{"compound": "LiTlCl2", "space_group": "P63mc", "method": "r²SCAN+rVV10", "V/N [A^3/atom]": 26}